First-principles data

a-InZnO (In:Zn = 2:1), O atom (bonded to 4 In; 3.77 Å from the defect) at an O vacancy (charge +2; the missing O was bonded to 3 In; nearest metals In at 2.1 Å, In at 2.5 Å, In at 2.8 Å, Zn at 3.0 Å and Zn at 3.3 Å) by HSE06 on r2SCAN geometries (remark: such values missed their lab check; a learned potential made the glass; includes a lasting rearrangement of the glass) -> C_Q(¹⁷O) 3.45 MHz
first transition state of silicon etching in water, modelled as hydrolysis of the Si-Si bond of the cluster Si(OH)₃-Si(SiH₃)₃, 3 further explicit waters, in pure water, associative path; at this point: Si-O forms by B3LYP-D4/C-PCM -> internuclear distance of the scissile Si–Si bond to the leaving group 2.338 Å, magnitude of the imaginary frequency ν‡ 110 1/cm, length of the forming Si–O bond 2.292 Å, bond angle between the attacking and departing groups 82 °
reaction AlCpCl2* → AlCl2* + (Cp)* on Al/Cu-terminated θ-CuAl2(101) by rev-vdW-DF2 (remark: this method missed its lab check) -> E_TS − E_IS, with the adsorbed reactant as initial state 0.57 eV, transition-state energy relative to the gas-phase reactant -1.10 eV
β-PbF2(111), reaction Pb(NMe2)* + F* + Ga(NMe2)3(g) → Pb(NMe2)2* + GaF(NMe2)2(g) at a top Pb atom (originally bonded to 7 F), 1.35 nm² cell by r2SCAN+rVV10 (remark: not checked against measurements; may include a rearrangement of the surface) -> reaction energy for uptake of the ligand 0.50 eV
bare (110)-oriented tantalum surface, C atom (in C5MoO5; bonded to O and Mo; one of 2 alike) of the adsorbed product of the step Mo(CO)6 → Mo(CO)5* + CO*, adsorption density 0.81 nm⁻² by r2SCAN ΔSCF on r2SCAN+rVV10 geometries (remark: its lab check passed, but had no case like this; the product may have lower forms) -> C 1s core-level binding energy relative to E_F (calibrated against one experimental peak) 285.78 eV
Ru(0001) with no preadsorbed species, band of the bend of CH bonded to two C and Ru (mixed with the C-C stretch of CH bonded to two C and Ru; the highest in wavenumber of 7 such; 2 modes per cell) at the reacting site after the step RuCp2 → Ru(C5H5)* + C5H5*, cell covering 1.0 square nanometres by rev-vdW-DF2 (remark: such values missed their lab check in r2SCAN+rVV10; the product may have lower forms) -> intensity-weighted mean harmonic frequency 1404 1/cm
N₂ adsorbed on the (110) face of molybdenum with an existing adlayer of 2.3 EtCp/nm², 1.75 nm² of surface per periodic cell by r2SCAN+rVV10//rev-vdW-DF2 (remark: the same calculation in rev-vdW-DF2 missed its lab check on clean surfaces; the clean surface's cell may differ in width) -> change in adsorption energy relative to the clean surface (positive = weaker binding) 0.21 eV
1T-SnS₂ monolayer, free-standing, with adjacent upper-face and lower-face S vacancies at minimum separation and one Ca atom, at its adsorption site by r2SCAN+rVV10 (remark: this method missed its lab check) -> normal distance to the central plane of the 2D layer 3.16 Å
zincblende SiGe (space group F4̄3m), Oᵢ-B(Ge) complex, an ordered alloy, charge -1, Cs symmetry, local vibrational mode: the 11th highest of 11, in a phonon gap by r2SCAN (remark: its lab check passed, but had no case like this) -> harmonic vibrational wavenumber 281 1/cm, harmonic wavenumber after ¹⁶O → ¹⁸O isotopic substitution of the defect's oxygen 279 1/cm, harmonic vibrational frequency with the defect's ¹¹B replaced by ¹⁰B 283 1/cm, harmonic vibrational frequency with silicon-30 substituted for silicon-28 at a site 1.59 Å from the defect's oxygen atom 279 1/cm
amorphous InGaZnO_x (In/Ga/Zn molar ratio 4/2/3), O atom (bonded to 1 In and 3 Zn; 2.91 Å from the defect) at interstitial H (charge -1; as H on metal; nearest metals Zn at 1.6 Å, In at 2.0 Å, Zn at 2.7 Å, Zn at 2.8 Å and Zn at 3.1 Å) by HSE06 on r2SCAN geometries (remark: such values missed their lab check; a learned potential made the glass; usually not the lowest form at this charge; includes a lasting rearrangement of the glass) -> C_Q(¹⁷O) 1.63 MHz
gas-phase reaction Mo(MeCp)(CO)(NO) + SiF(OH)(OSiH3)2 → MoH(OSiF(OSiH3)2)(MeCp)(CO)(NO), second reactant: a molecular model of a silanol beside a fluoride; surface modeled: silica by r2SCAN-D4//ωB97X-D3(BJ) (remark: not checked against measurements) -> enthalpy barrier at 298 K with respect to the free reactants on the singlet potential energy surface -54.1 kJ mol⁻¹
hafnium zirconate (space group Pc), C(O)-C(O) complex, polar orthorhombic phase, Hf and Zr in alternate (001) planes, charge -1, spin 1/2, on the O site with 2 Hf and 2 Zr at a mean 2.19 Å and the O site with 2 Hf and 2 Zr at a mean 2.19 Å, about C1 symmetry, nucleus: C with 1 C at 1.46 Å, 2 Zr at 2.16 to 2.17 Å and 2 Hf at 2.33 to 2.48 Å, part of the defect, 1.46 Å from the atom with the most spin by PBEsol on HSE06 geometries (remark: this charge is never the stable one) -> isotropic ¹³C hyperfine coupling constant -0.21 MHz, axial component b of the carbon-13 hyperfine tensor (A∥ = a + 2b) 16.1 MHz, atomic spin population (Voronoi partitioning) 0.199 electrons
uncovered monoclinic HfO₂(1̄11), reaction SiMe3Cl → SiMe3* + Cl* (dissociative adsorption), cell cross-section 1.31 nm² parallel to the surface by RPBE//r2SCAN+rVV10 (remark: r2SCAN+rVV10 missed its lab check on barriers; a lower path may exist; the product has a lower form) -> reverse barrier 1.67 eV
w-aluminium nitride, Zr(Al)-Ca(Al) complex, charge -1, spin 1/2, about Cs symmetry, nucleus: Zr with 5 N at 2.07 to 2.73 Å, part of the defect and with the most spin by HSE06 (remark: hardly checked against measurements for such a metal; much of the isotropic part may be the PAW potential's error; the isotropic part is numerically unsure by about 3 MHz; the orbital term is left out, and may be large; the isotropic part lacks core polarization) -> ⁹¹Zr Fermi contact term A_iso 42.5 MHz
hydroxylated α-quartz SiO₂(0001) surface with a geminal silanol density of 9.7 OH/nm², etch step (*O)2Si(OH)2 + HF(g) + NH3(g) → (*O)SiF(OH)2 + *OH + NH3(g) (HF breaking the Si-O back bond, with NH3 as the proton's relay), simulation cell with a 1.44 nm² cross-section parallel to the surface by transition-state theory on r2SCAN+rVV10 (remark: this method missed its lab check on barriers; a lower path may exist; the products lie above the transition state) -> log10 of the unimolecular rate constant in s⁻¹ at 25 °C, adsorbed state to transition state -13.0, log10 of the unimolecular rate constant in s⁻¹ at 250 °C, adsorbed state to transition state -2.0, log10 of the unimolecular rate constant in s⁻¹ at 600 °C, adsorbed state to transition state 3.9
gaseous MnCp(CO)(CNMe), name: carbonyl(cyclopentadienyl)(methyl isocyanide)manganese by ωB97X-D3(BJ) (remark: a ground state's spin is unsure) -> shortest central atom–ligand distance d(Mn–C) 1.795 Å, longest center-to-ligand Mn–C distance 2.202 Å, bond angle ∠(C–Mn–C) 99 °, smallest C–Mn–Cp bond angle 127 °, greatest angle between the Mn–C and Mn–Cp vectors 133 °
Si-terminated fluorite CoSi2(111) / 4 atomic planes of hcp Ti(0001) / Si-terminated fluorite CoSi2(111) junction, stack listed bottom to top, 7:12:7 surface unit cells, maximum strain 1.5%, twist between close-packed rows of successive crystals 11° then 11°, leads aligned by LDA + Landauer transport (remark: the same calculation in r2SCAN missed its lab check on sharp joins of pure metals; an idealized interface; a layer is distorted or partly rebuilt; its magnetic state is unsure) -> specific resistance, ↑ spin channel only 6.66 fΩ m², specific resistance for spin-down electrons 6.66 fΩ m²
otherwise hydrogen-covered germanium (110) surface, reaction Si2Cl6(g) → SiCl3* + SiCl3* (dissociative adsorption) at two bonded surface atoms (bare Ge and bare Ge), cell cross-section 1.36 nm² parallel to the surface by r2SCAN+rVV10 -> shorter of the two new Si-Ge bond distances in the product 2.47 Å, longer of the two new Si-Ge bond distances in the product 2.47 Å
non-polar orthorhombic (Pbcn) Hf0.5Zr0.5O2 with N on 3.12% of the anion sites and F on 3.12% of the anion sites, unstressed, disorder represented by a single Hf₁₆Zr₁₆O₆₀N₂F₂ quasirandom cell by HSE06 on r2SCAN+rVV10 geometries (remark: not checked against measurements) -> calculated VBM–CBM gap (counting any defect levels) 5.42 eV
ZnO:Se (wurtzite, 4.17% of anion sites substituted), unstressed, Zn₄₈O₄₆Se₂ simulation cell, collective (uniform) polarization switching through a layered hexagonal intermediate structure by LDA (remark: not checked against measurements) -> energy barrier for polarization reversal 158.6 meV per formula unit, ΔE(reversed − initial), same dopant site occupancy 0.0 meV per formula unit, ½ΔP on switching, c-axis component 86.1 μC cm⁻²
gaseous SbH2(OtBu), name: (tert-butoxo)dihydridoantimony by PBE0-D3(BJ)//ωB97X-D3(BJ) (remark: not checked against measurements) -> VIE 9.18 eV, adiabatic electron affinity (AEA) 0.16 eV, vertical photodetachment energy of the anion 1.61 eV
C-type yttrium sesquioxide, Zr(Y)-Ge(Y) complex, most favourable atomic arrangement for each defect charge by HSE06 (remark: the supercell may bias an open shell's anisotropy; not checked against measurements) -> formation energy change ΔE_form at the VBM for defect charge -1 and a -1.5% hydrostatic change in cell volume 15 meV, formation energy change ΔE_form at the VBM for defect charge -1 and a +1.5% hydrostatic change in cell volume -23 meV, formation energy relative to the unstrained crystal at -2% biaxial strain in the (001) plane, most stable orientation, defect charge -1, Fermi energy at the valence band edge -132 meV, formation energy relative to the unstrained crystal at +2% biaxial strain in the (001) plane, most stable orientation, defect charge -1, Fermi energy at the valence band edge -221 meV, formation energy at -1% strain under [110] uniaxial stress relative to the unstrained crystal, charge state -1, energetically most favourable orientation, Fermi level at the valence band maximum -68 meV, formation energy at +1% strain under [110] uniaxial stress relative to the unstrained crystal, charge state -1, energetically most favourable orientation, Fermi level at the valence band maximum -61 meV
amorphous InGaZnO₄ with 6.9 OH/nm², band of the O-H stretch of weakly hydrogen-bonded OH bonded to Ga and In (one mode per cell) at the reacting site after the step O-H* + Si(OEt)4 → O-Si(OEt)3* + EtOH, cell covering 1.2 square nanometres by PBEsol (remark: not checked against measurements; one small patch, and a learned potential made the glass; the product may have lower forms) -> infrared intensity I_⊥ (per cell, field perpendicular to the surface plane) 26 km/mol
amorphous In-Ga-Zn oxide (In:Ga:Zn = 3:1:1), O atom (bonded to 3 In and 1 Zn; 2.77 Å from the defect) at interstitial H (charge -1; as H on metal; nearest metals Zn at 1.9 Å, In at 1.9 Å, In at 2.1 Å, In at 3.1 Å and In at 3.2 Å) by LAK on r2SCAN geometries (remark: such values missed their lab check; a learned potential made the glass; usually not the lowest form at this charge; includes a lasting rearrangement of the glass) -> C_Q(¹⁷O) 2.46 MHz